Simulation summary

| crystal | system | method | remark | result |
|---|---|---|---|---|
| interface of ZnTe<sub>0.375</sub>S<sub>0.625</sub> with Cd<sub>0.375</sub>Zn<sub>0.625</sub>S on ZnSe(001) | - | HSE06 with spin–orbit coupling | - | conduction band step from ZnTe0.375S0.625 to Cd0.375Zn0.625S -0.434 eV; valence band step from Cd0.375Zn0.625S to ZnTe0.375S0.625 1.037 eV; calculated bandgap of ZnTe0.375S0.625 2.031 eV; calculated bandgap of Cd0.375Zn0.625S 2.634 eV |
| VSb<sub>2</sub>/H-terminated diamond(110) Schottky junction | - | DFT-r2SCAN | - | interfacial energy -0.37 J/m^2 |
| P6/mmm AlB2(10-11) on Pca21 HfO2(110) | - | r2SCAN+rVV10 | - | shortest interatomic distance across the interface 1.53 Å; interfacial dipole 1.83 eV |
| CaMg<sub>2</sub>/ZnO(000-1) Schottky junction | - | DFT-r2SCAN | - | interfacial energy -6.20 J/m^2 |
| NiSb/a-ZrO<sub>2</sub> interface | - | r2SCAN with HSE06 band edges | a learned potential made the glass; doubtful | Schottky barrier height for holes 3.203 eV |
| R3m BaTiO<sub>3</sub>(11-20)/Fm-3m CeO<sub>2</sub>(110) interface | - | r2SCAN+rVV10 | - | work of separation per unit area 1.51 J/m^2; shortest interatomic distance across the interface 2.27 Å; interfacial dipole 1.13 eV |
| Sc on Ga2AsSb(001) | - | r2SCAN with HSE06 band edges | this method failed a lab check: a barrier's change between two contacts on one III–V crystal; this method failed a lab check: a barrier's change between two nitrides or other such compounds on Si or Ge | Schottky barrier height for electrons -0.17 eV; Schottky barrier height for holes 0.58 eV |
| I4/mcm TiSb<sub>2</sub>(110)/Pm-3m ThRh<sub>3</sub>(100) interface | - | r2SCAN+rVV10 | - | work of separation per unit area 3.92 J/m^2; shortest interatomic distance across the interface 2.39 Å; contact potential difference -0.13 eV |
| a-Nb<sub>0.9</sub>Y<sub>0.1</sub>O<sub>2.4</sub>/InAs | - | dielectric-dependent PBE0 | a learned potential made the glass; this method failed its lab check | calculated insulator band gap 5.512 eV |
| La-terminated X1 oxyorthosilicate-structured La<sub>2</sub>SiO<sub>5</sub>(010) with a Sb(0001) overlayer | - | r2SCAN+rVV10 | - | interlayer distance at the interface 2.51 Å |
| amorphous Ga0.6Sr0.4O1.3 on GaN | - | dielectric-dependent PBE0 | a learned potential made the glass | calculated insulator band gap 5.011 eV |
| 1L-Sb<sub>2</sub>Te<sub>3</sub>/1L-SnS<sub>2</sub> | - | r2SCAN+rVV10 with HSE06 band edges | unreliable, as it has next to no gap | conduction band step from SnS<sub>2</sub> to Sb<sub>2</sub>Te<sub>3</sub> 0.279 eV |
| Lu<sub>3</sub>Si<sub>5</sub>/GaSb(110) Schottky junction | - | r2SCAN with HSE06 band edges | this method failed a lab check: a barrier's change between two contacts on one III–V crystal; this method failed a lab check: a barrier's change between two nitrides or other such compounds on Si or Ge | Schottky barrier height for electrons 0.13 eV; Schottky barrier height for holes 0.41 eV |
| Ga-for-Si substitution at the abrupt interface of SiO<sub>2</sub> with (110)-oriented Si | 1.59×10¹⁴ per cm² | DFT-r2SCAN | includes band bending; an idealized interface; this method failed its lab check | ΔV<sub>dopant</sub> (electron energy, SiO<sub>2</sub> − Si) 0.23 eV |
| I4/mmm Y<sub>2</sub>BiO<sub>2</sub>(001)/Fm-3m MgSe(100) interface | - | r2SCAN+rVV10 | - | shortest interatomic distance across the interface 3.22 Å; interfacial dipole 1.39 eV |
| amorphous SiO2/largely crystalline HfO2 with an oxide layer of 75% Dy and 25% Sr | - | DFT-r2SCAN | a learned potential made the glass | threshold voltage shift ΔV<sub>th</sub> -0.654 V; added thickness 2.534 Å; excess energy per cation over the crystalline oxide -0.323 eV |